{"compound": "Cu(CF3C(O)CC(CF3)O) adsorbed on Al-terminated θ-CuAl2(001)", "method": "rev-vdW-DF2", "total net Bader charge summed over the adsorbate atoms [e]": -3.43, "adsorption-induced work function change at a coverage of one adsorbate per 1.83 nm² [eV]": 0.84, "ω_max of the adsorbate (harmonic) [1/cm]": 1495}
{"compound": "gas-phase dissociation Mg(OH)(OEt)⁺ → Mg(OEt) + OH⁺", "method": "ωB97M-V//ωB97X-D3(BJ)", "remark": "not checked against measurements", "fragmentation energy at 0 K [eV]": 8.66}